Computed values

## SnY<sub>2</sub>N in No. 194
r2SCAN results
spectral extent of optical hyperbolicity: 0.00 eV
average interband contribution to Im(ε) in the 800–2500 nm range: 26